formula	space group	case	functional	remark	result
CoRuAl2	P4/mmm	-	PBEsol	-	C33 343.5 GPa; C44 134.1 GPa; Drude ħω_p (rms average over x, y and z) 5.165 eV; Drude plasma frequency for light polarized in the basal plane 5.329 eV; free-carrier plasma energy in the c direction 4.821 eV; product of resistivity and electron mean free path, averaged over directions 9.776 10⁻¹⁶ Ω m²
Mg7MnAs4	P-42m, #111	P = 2 GPa	PBE	doubtful	net magnetization 0.19 μB/atom
Ti6VC2N5	R3m, #160	+1.5% equibiaxial strain in (0001)	GFN1-xTB (tight binding)	-	V/N 9.2 A^3/atom
Pb2SnSSe2	Immm, #71	+1.5% [100] uniaxial strain	PBE	-	V/N 28.9 A^3/atom